Q: What does a collision-limit estimate on PBE0-D3(BJ) with Lindemann falloff give for the gas-phase reaction IrF5 → IrF4 + F (remark: not checked against measurements)?
A: The log₁₀ kub (s⁻¹), upper bound at T = 300 °C and p(N2) = 100 Pa is -0.8.

Task: estimate the a collision-limit estimate on r²SCAN-D4//PBE0-D3(BJ) with Lindemann falloff result for the gas-phase reaction Al(C2H5)Cl2 → AlCl2 + C2H5 (remark: not checked against measurements).
Answer: log₁₀ kub (s⁻¹), upper bound at T = 300 °C and p(N2) = 100 Pa -7.8

Task: estimate the a collision-limit estimate on ωB97M(2)//PBE0-D3(BJ) with Lindemann falloff result for the gas-phase reaction AlH2(CH2CHCH2) → AlH2 + CH2CHCH2 (remark: not checked against measurements).
Answer: log₁₀ kub (s⁻¹), upper bound at T = 300 °C and p(N2) = 100 Pa -8.4

Task: estimate the a collision-limit estimate on r²SCAN-D4//PBE0-D3(BJ) with Lindemann falloff result for the gas-phase reaction CHCNH2 → CHCNH + H (remark: not checked against measurements).
Answer: log₁₀ kub (s⁻¹), upper bound at T = 300 °C and p(N2) = 100 Pa -14.8

Q: What does a collision-limit estimate on ωB97M(2)//PBE0-D3(BJ) with Lindemann falloff give for the gas-phase reaction Ti(N(CH3)2)2Cl2 → Ti(N(CH3)2)Cl2 + N(CH3)2 (remark: not checked against measurements)?
A: The log₁₀ kub (s⁻¹), upper bound at T = 300 °C and p(N2) = 100 Pa is -10.0.

Task: estimate the a collision-limit estimate on r²SCAN-D4//PBE0-D3(BJ) with Lindemann falloff result for the gas-phase reaction CH2CHCHCCCH2 → CH2CCHCCCH2 + H (remark: not checked against measurements).
Answer: log₁₀ kub (s⁻¹), upper bound at T = 300 °C and p(N2) = 100 Pa -15.8

Q: What does a collision-limit estimate on ωB97M-V//PBE0-D3(BJ) with Lindemann falloff give for the gas-phase reaction AlH2Cp → AlH2 + Cp (remark: not checked against measurements)?
A: The log₁₀ kub (s⁻¹), upper bound at T = 300 °C and p(N2) = 100 Pa is -12.9.

Task: estimate the a collision-limit estimate on ωB97M-V//PBE0-D3(BJ) with Lindemann falloff result for the gas-phase reaction MoH2Cp2 → MoHCp2 + H (remark: not checked against measurements).
Answer: log₁₀ kub (s⁻¹), upper bound at T = 300 °C and p(N2) = 100 Pa -8.0